First-principles data

Calculations on the gas-phase reaction Zr(MeCp)Me3 → Zr(MeCp)Me2 + Me with ωB97M(2)//PBE0-D3(BJ) (remark: not checked against measurements) yield a BDE at 298 K of 304.8 kJ mol⁻¹. Calculations on S on Si's site next to a vacancy of Si in diamond cubic Si [Fd-3m] (charge -1, spin 1/2, about Cs symmetry, nucleus: Si with 4 Si at 2.36 to 2.37 Å, 4.06 Å from the atom with the most spin, mean of 2 alike) with DD-PBE0 on HSE06 geometries (remark: sensitive to the k-mesh; rough, as it's sensitive to the k-mesh; the isotropic part lacks core polarization) yield a Si-29 contact hyperfine constant of -15.6 MHz and a ²⁹Si anisotropic HFCC A_aniso (A∥ = A_iso + 2A_aniso) of -2.19 MHz. Calculations on CH₃CH₂C(C)O* dissociation to CH₃CHC(C)O* + H* at the (321) surface of molybdenum with harmonic transition-state theory on RPBE//rev-vdW-DF2 yield a log10 of the forward rate constant in s⁻¹ at 200 °C of 6.7, a log10 of the forward rate constant in s⁻¹ at 300 °C of 7.8, a log10 of the forward rate constant in s⁻¹ at 400 °C of 8.5 and a log10 of the reverse rate constant in s⁻¹ at 300 °C, per site at unit coverages of 7.5. Calculations on initially bare monoclinic ZrO2(-111), after adsorbing 6.8 HBr per nm² (1.33 nm² cell) with r2SCAN+rVV10 (remark: a rebuilt layer, which a real surface needn't reach) yield a ΔE_vac vs. the unmodified surface (referenced to the potential deep in the slab) of 1.64 eV. Calculations on an O atom (of a hydroxyl; neighbours Zn at 1.89 Å (which has 4 O), Zn at 1.93 Å (4 O); H at 0.977 Å; 0.98 Å from the defect) at interstitial H (charge +1; as a hydroxyl; nearest metals Zn at 2.4 Å, Zn at 2.5 Å, Zn at 2.6 Å, In at 2.8 Å and In at 3.6 Å) in amorphous In-Ga-Zn oxide (In:Ga:Zn = 4:2:3) (1 eV broadening, energy scale calibrated to ZnO's measured peak) with LAK with a full core hole on r2SCAN geometries (remark: not checked against measurements; a learned potential made the glass; includes a lasting rearrangement of the glass) yield a cross section at the 1st of 2 maxima in the O K-edge NEXAFS spectrum of 1.31 Mb and a maximum cross-section σ_max of O K-edge absorption peak 2 of 2 of 0.46 Mb. Calculations on a random distribution of Nb on the Si sublattice of NbSi₂ [#180] (18% of Si sites, equivalent to 12.2 per 100 total lattice sites) with LDA on PBEsol geometries yield a N(EF) of 0.48 states/(eV atom). With ωB97M-V/SMD//B3LYP-D4, we obtain for the transition state in the aqueous oxidation of the Ge-H bond of GeH(GeH3)2-H (a cluster model of germanium) by H2O2 (4 further explicit waters, etchant at 1 mol/L, one-step oxidation; at this point: Ge-O forms, H-O forms, Ge-H breaks, O-O breaks and 3 H transfers) (remark: probably too high, as this functional overestimates saddles with a long O-O bond) a Ge-H WBO (bond to leaving group) of 0.63, an IAO charge on the central Ge atom of 0.20 e, a q_IAO(leaving H) of 0.04 e and a Wiberg index of the developing Ge···O bond of 0.12. With scalar-relativistic ωB97M-V, we obtain for the Si + Ar system (two neutral atoms in free space) (lowest-lying state found, measured from the free-atom dissociation limit) (remark: not checked against measurements) a potential energy of interaction with the atoms 1.6 Å apart of 6.888 eV, a potential energy of interaction with the atoms 1.8 Å apart of 3.189 eV, a potential energy of interaction with the atoms 2 Å apart of 1.499 eV, a potential energy of interaction with the atoms 2.2 Å apart of 0.686 eV, a potential energy of interaction with the atoms 2.4 Å apart of 0.284 eV and a potential energy of interaction with the atoms 2.6 Å apart of 0.090 eV.